Calculated properties

crystal, case, functional, result
exit-channel complex of the gas-phase TaF₅ + Ga(CH₃)₃ → Ta(CH₃)F₄ + Ga(CH₃)₂F ligand exchange, spin singlet, ωB97X-D3(BJ), distance between the Ga and F atoms that become bonded in the reaction 1.98 Å; bond order (Mayer) of the Ga–F bond formed on going from reactants to products 0.39
vapor-phase conversion of Ga(CH₃)₃ and SiF₄ into Ga(CH₃)₂F and SiF₃CH₃ by exchange of ligands, -, ωB97X-D3(BJ), distance between the newly bonded Ga and F atoms in the first product 1.78 Å; Mayer's bond order for the new gallium-fluorine bond in the first-listed product 0.93; q_Hirshfeld(Ga) in product 1 0.59 e; d(Si–C) of the new bond in the second product 1.83 Å; Mayer bond order of the new Si-C bond in the second product 1.18; charge on the silicon centre in the second product by Hirshfeld partitioning 0.59 e